clean TiN (100) facet, reaction Ru(EtCp)2 → C14H17Ru* + H* (by C-H scission, on the surface's metal atoms; Ru(EtCp)2 = bis(ethylcyclopentadienyl)ruthenium) at a full inhibitor layer of trimethoxy(propyl)silane (bound by Si(nPr)(OMe)3 → SiC5H13O2* + CH3O*; 1.7 per nm²), less one molecule per cell,, 1.78 nm² cell | r2SCAN+rVV10 (remark: not checked against measurements; its electronic state is in doubt; other bonds change too) | reaction energy before product desorption, relative to the separated reactants 0.09 eV
amorphous-phase Ta₂O₅, reaction Ta-O + H2 → Ta-H + H-O of one molecule with one Ta-O bond, at one 1.92 Å bond picked for a low transition state, with the attacked Ta bonded to 5 O, and the leaving O to 2 Ta at an angle of 132° to the bond | PBE0-D3(BJ) on r2SCAN+rVV10 geometries (remark: the same calculation in r2SCAN+rVV10 missed its lab check on reaction energies; a learned potential made the glass; the search is unsure in glasses with a metal; reducing the cations instead may be far more favourable; the attacked bond doesn't fully break) | reaction energy relative to the gas-phase molecule and the pristine glass (negative = exothermic) 0.29 eV
Si(111) with every top Si atom bearing a single F, etch step (*Si)2SiF2 + HF(g) → (*Si)SiF3 + *SiH (HF breaking the Si-Si back bond; once the site has reacted with 1 F2), 1.15 nm² cell | HSE06-D3(BJ)//r2SCAN+rVV10 (remark: not checked against measurements; an adsorbed atom starts beneath the surface; other bonds change too) | ΔE_rxn (separated reactants → product) -0.96 eV
CH₂C(O)CHCC* fragmentation step giving CCCHCO* + CH₂* on an Ru(101̄1) slab | RPBE//rev-vdW-DF2 (remark: not checked against measurements) | reaction energy E_rxn, non-interacting separate adsorbates 0.09 eV
Me-amd loss from adsorbed Al(Me-amd)(C₂H₅)₂, giving Al(C₂H₅)₂* + Me-amd*, on Al/Rh-terminated RhAl(110), Me-amd: N,N'-dimethylacetamidinate | RPBE//rev-vdW-DF2 (remark: this method puts whole depositions too far uphill) | reaction energy E_rxn, non-interacting separate adsorbates -0.25 eV
amorphous HfO₂ surface with an OH density of 6.7 nm⁻², reaction O-H* + HfI4 → O-HfI3* + HI at a full inhibitor layer of acetylacetone (enol) (bound by Hacac + OH* → C5H7O2* + H2O; 3.3 per nm²), less one molecule per cell,, 1.19 nm² cell | ωB97M-V//r2SCAN+rVV10 (remark: not checked against measurements; one patch of a glass that a learned potential made; the separated products may be too high) | energy of the separated products relative to the separated reactants -1.64 eV
amorphous-phase In₂O₃, reaction In-O + HF → In-F + H-O of one molecule with one In-O bond, at one 2.18 Å bond picked as typical, with the attacked In bonded to 6 O, and the leaving O to 4 In at angles of 102°, 104° and 128° to the bond | rev-vdW-DF2 on r2SCAN+rVV10 geometries (remark: the same calculation in r2SCAN+rVV10 missed its lab check on reaction energies; a learned potential made the glass; other bonds change too; the search is unsure in glasses with a metal; the molecule falls apart with no barrier) | reaction energy relative to the gas-phase molecule and the pristine glass (negative = exothermic) 0.26 eV
amorphous Si3N4 with 4.3 NH2 and 4.3 NH per nm², reaction N-H* + SiH2(NEt2)2 → N-SiH2(NEt2)* + HNEt2 (SiH2(NEt2)2 = bis(diethylamino)silane), 2.33 nm² cell | r2SCAN+rVV10 (remark: not checked against measurements; its edge-sharing tetrahedra may be unusually reactive; one patch of a glass that a learned potential made; the slab has a lower form) | reaction energy before product desorption, relative to the separated reactants -0.89 eV | energy of the separated products relative to the separated reactants -0.56 eV | byproduct desorption energy, E_des 0.33 eV
decomposition of adsorbed MoF₅ to adsorbed MoF₄ and adsorbed F on the silicon-terminated (101̄1) face of hexagonal MoSi₂ | rev-vdW-DF2 (remark: this method puts whole depositions too far uphill; the surface itself rearranges) | reaction energy E_rxn, non-interacting separate adsorbates -0.59 eV
clean Si(001)-2×1, with its top layer of Ge, reaction Te (adatom) + Ge (top layer) → Te (top layer) + Ge (adatom) (an adatom's exchange into the top layer), 2.36 nm² cell | HSE06-D3(BJ)//r2SCAN+rVV10 (remark: not checked against measurements) | energy change of the reaction -0.33 eV
amorphous SiO₂ surface with an OH density of 4.1 nm⁻², reaction OH* + BuNH2 → C4H10N* + H2O (BuNH2 = butylamine), 1.45 nm² cell | rev-vdW-DF2//r2SCAN+rVV10 (remark: not checked against measurements; one patch of a glass that a learned potential made; the gaseous product is hardly bound there; the slab has a lower form) | reaction energy before product desorption, relative to the separated reactants 0.22 eV
H/Ge(001)-(2×1), reaction H* + H* → H2(g) (recombinative desorption) at the two atoms of one dimer (Ge-H and Si-H), 2.56 nm² cell | HSE06-D3(BJ)//r2SCAN+rVV10 with a ωB97M-V cluster correction (remark: not checked against measurements; other bonds change too; the surface rearranged as it relaxed) | energy of reaction to the separated products 1.85 eV | energy of reaction to the adsorbed products (desorption not included) 1.78 eV | E_des (product) 0.07 eV
the reaction TiCpCl3* → TiCl3* + (Cp)* on Si-terminated TiSi(210) (axes b < c < a) | RPBE//rev-vdW-DF2 (remark: this method puts whole depositions too far uphill) | reaction energy E_rxn, non-interacting separate adsorbates -0.33 eV
dissociation of adsorbed AlH₂(N(CH₃)₃) into adsorbed AlH₂ and adsorbed N(CH₃)₃ on Cu(111) | optB88-vdW//rev-vdW-DF2 (remark: this method puts whole depositions too far uphill) | reaction energy E_rxn, non-interacting separate adsorbates 0.43 eV
amorphous-phase LaAlO₃, reaction La-O + HF → La-F + H-O of one molecule with one La-O bond, at one 2.5 Å bond picked as typical, with the attacked La bonded to 8 O, and the leaving O to 1 Al and 3 La at angles of 92°, 98° and 104° to the bond | rev-vdW-DF2 on r2SCAN+rVV10 geometries (remark: the same calculation in r2SCAN+rVV10 missed its lab check on reaction energies; a learned potential made the glass; other bonds change too; the search is unsure in glasses with a metal; the molecule falls apart with no barrier) | reaction energy relative to the gas-phase molecule and the pristine glass (negative = exothermic) -0.92 eV
amorphous GeO2, reaction Ge-O + H2 → Ge-H + H-O of one molecule with one Ge-O bond, at one 1.76 Å bond picked as typical, with the attacked Ge bonded to 4 O, and the leaving O to 2 Ge at an angle of 126° to the bond | rev-vdW-DF2 on r2SCAN+rVV10 geometries (remark: the same calculation in r2SCAN+rVV10 missed its lab check on reaction energies; a learned potential made the glass; reducing the cations instead may be far more favourable) | reaction energy relative to the gas-phase molecule and the pristine glass (negative = exothermic) 0.46 eV
the reaction Ta(CH3C(CH2)(CH3)N)* → Ta* + CH3C(CH2)(CH3)N* on Al-terminated Al3Ta(110) | rev-vdW-DF2 (remark: this method puts whole depositions too far uphill) | reaction energy E_rxn, non-interacting separate adsorbates 1.02 eV
pristine Co(0001), reaction Ru(tmm)(CO)3 → C7H5O3Ru* + H* (by C-H scission; Ru(tmm)(CO)3 = tricarbonyl(trimethylenemethane)ruthenium) at a full inhibitor layer of 3-hexyne (bound by hexyne → C6H9* + ½ H2; 3.4 per nm²), 1.47 nm² cell | optB88-vdW//r2SCAN+rVV10 (remark: not checked against measurements) | reaction energy before product desorption, relative to the separated reactants 1.56 eV
reaction cyclo[C(CH2CH3)(Si)CHCHCHCH]* → (EtCp)* + Si* on Ru/Si-terminated CsCl-type RuSi(110) | optB88-vdW//rev-vdW-DF2 (remark: not checked against measurements) | reaction energy E_rxn, non-interacting separate adsorbates 0.11 eV
reaction NbCl₅* + H* → NbCl₄* + HCl* on Si-terminated NbSi₂(101̄2) | rev-vdW-DF2 (remark: this method puts whole depositions too far uphill) | reaction energy E_rxn, non-interacting separate adsorbates 1.01 eV
elementary step Co(CH₃N(CH₂)CH₂CH₂N(CH₃)CH₃)(ads) → Co(ads) + CH₃N(CH₂)CH₂CH₂N(CH₃)CH₃(ads) on the mixed Co/Si-terminated CoSi(100) surface | rev-vdW-DF2 (remark: this method puts whole depositions too far uphill) | reaction energy E_rxn, non-interacting separate adsorbates 0.77 eV
surface reaction CH₃C(CH)N* + O* ⟶ CH₂C(CH)N* + OH* on the Mo(111) slab | r2SCAN+rVV10//rev-vdW-DF2 (remark: not checked against measurements) | reaction energy E_rxn, non-interacting separate adsorbates 0.63 eV
the reaction N(CH3)2* → CH3NCH2* + H* on Ni-terminated δ-Ni2Si(100) (axes b < a < c) | optB88-vdW//rev-vdW-DF2 (remark: not checked against measurements) | reaction energy E_rxn, non-interacting separate adsorbates 0.43 eV
surface reaction CH₂CH(CH)O* + O* ⟶ CHCH(CH)O* + OH* on the Ir(211) slab | rev-vdW-DF2 (remark: not checked against measurements) | reaction energy E_rxn, non-interacting separate adsorbates -0.12 eV